First-principles data

Crystal	Space group	Method	Result
RbKH2I4	I4	GGA-PBEsol	CBM effective mass 0.29 m_e
HfNi₂Zn	No. 123	MS0	ΔE_f -0.3 eV/atom